When tetragonal Ti₂Rh (I4/mmm) is calculated with PBE, the formation energy per atom is -0.6 eV atom⁻¹.